Simulation summary

When diffusion of the pair of substitutional P and a vacancy on Ni sites along the (011) twin boundary in MnP-type NiSi is calculated with r²SCAN (remark: not checked against measurements; the defect's lowest form includes an antisite, and might come apart), the segregation energy of the defect from the NiSi lattice interior (negative = trapped at the boundary) is -0.61 eV.